AM05 run on Sc2RuAl (P4/mmm), at 1.5 GPa finished: average volume per atom = 17.2 Å³ per atom
r²SCAN run on AlBAs2 (P-4m2), -1.6% uniaxial strain along [001] finished: mean ε_trans = 0.468 %